First-principles data

With r2SCAN+rVV10, we obtain for C24H14N2 in P21 an energy above hull of 302 meV/atom, a cohesive energy of 5.52 eV/atom and a density of 1.35 g/cm³.
Calculations on Na2MnI5 in No. 8 with r2SCAN yield a mean spins with what they induce (Mn) of 4 μB.
With r2SCAN, we obtain for Fe3Co4Ga in P4/mmm a formation energy of -0.24 eV per atom.
With r2SCAN+rVV10, we obtain for TiNb2Se6 in No. 12 a plasma frequency of 3.35 eV, a rms Fermi velocity of 4.11 ×10⁵ m/s, a resistivity times mean free path of 19.0 ×10⁻¹⁶ Ω m², a lowest plasma frequency of 1.47 eV, a highest plasma frequency of 4.16 eV and a resistivity times mean free path along best axis of 12.5 ×10⁻¹⁶ Ω m².